First-principles data

When trigonal Ag1 Al1 Ca1 F6 (space group #163) is calculated with r2SCAN shifted to the HSE06 gap, the RI at 589 nm (polarization ⊥ c) is 1.47 and the refractive index along the c axis at 589 nm is 1.45. When orthorhombic Cl1 O3 Se1 Yb1 (space group #62) is calculated with r2SCAN shifted to the HSE06 gap, the refractive index at 589 nm for light polarized along a is 1.73, the n (E ∥ b, λ = 589 nm) is 1.75 and the refractive index along the c axis at 589 nm is 1.81. We ran r2SCAN+U shifted to the HSE06 gap on triclinic Ca2 O6 Ti1 W1 (space group #2) and found that its refractive index at 589 nm for light polarized nearly perpendicular to the ab plane is 0.82, its index of refraction at 32° to the b-axis for a wavelength of 589 nm is 1.27 and its n (λ = 589 nm, E at 32° to a) is 1.13. We ran r2SCAN shifted to the HSE06 gap on PbFePtO6 (space group P-3) and found that its RI at 589 nm (polarization ⊥ c) is 4.89 and its refractive index along the c axis at 589 nm is 4.50. We ran r2SCAN shifted to the HSE06 gap on tetragonal Ca2 H2 Te1 (space group #139) and found that its RI at 589 nm (polarization ⊥ c) is 2.56 and its refractive index along the c axis at 589 nm is 2.60. We ran r2SCAN+rVV10 shifted to the HSE06 gap on nitronium nitrate (N2O5) and found that its RI at 589 nm (polarization ⊥ c) is 1.71 and its refractive index along the c axis at 589 nm is 1.88. When rhombohedral K1 Po2 Y1 (space group #166) is calculated with r2SCAN+rVV10 shifted to the HSE06 gap, the RI at 589 nm (polarization ⊥ c) is 3.32 and the refractive index along the c axis at 589 nm is 2.83. When tetragonal Ba1 Mn1 S2 (space group #129) is calculated with r2SCAN+rVV10 shifted to the HSE06 gap, the RI at 589 nm (polarization ⊥ c) is 2.69 and the refractive index along the c axis at 589 nm is 2.52. When BaMg2N2 (space group I4/mmm) is calculated with r2SCAN shifted to the HSE06 gap, the RI at 589 nm (polarization ⊥ c) is 2.40 and the refractive index along the c axis at 589 nm is 2.54. We ran r2SCAN+U shifted to the HSE06 gap on triclinic Fe1 H2 Li1 O10 P2 V1 (space group #1) and found that its refractive index at 589 nm at 18° to the c axis is 1.85, its n (λ = 589 nm, E at 18° to a) is 1.86 and its index of refraction at 39° to the b-axis for a wavelength of 589 nm is 1.99. We ran r2SCAN+rVV10 shifted to the HSE06 gap on tetragonal Cl4 Ge1 Tl2 (space group #139) and found that its RI at 589 nm (polarization ⊥ c) is 2.80 and its refractive index along the c axis at 589 nm is 2.36. When triclinic Ag2 Cs1 O6 Se2 (space group #2) is calculated with r2SCAN shifted to the HSE06 gap, the n (λ = 589 nm, E at 48° to a) is 1.51, the index of refraction at 24° to the b-axis for a wavelength of 589 nm is 1.89 and the n (λ = 589 nm, E at 43° to a) is 2.10. We ran r2SCAN shifted to the HSE06 gap on trigonal O6 Sb1 Sr1 Ta1 (space group #163) and found that its RI at 589 nm (polarization ⊥ c) is 1.94 and its refractive index along the c axis at 589 nm is 1.83. We ran r2SCAN shifted to the HSE06 gap on monoclinic As1 Au1 O4 Pb1 (space group #13) and found that its principal refractive index at 589 nm (axis close to the bc-plane normal) is 2.01, its n (E ∥ b, λ = 589 nm) is 2.10 and its refractive index at 589 nm at 3° to the c axis is 2.34. When orthorhombic C8H4N4O2Pb (space group #20) is calculated with r2SCAN+rVV10 shifted to the HSE06 gap, the refractive index at 589 nm for light polarized along a is 1.85, the n (E ∥ b, λ = 589 nm) is 2.14 and the refractive index along the c axis at 589 nm is 1.79. When GaSnAsO6 (space group P-31c) is calculated with r2SCAN shifted to the HSE06 gap, the RI at 589 nm (polarization ⊥ c) is 2.01 and the refractive index along the c axis at 589 nm is 1.98.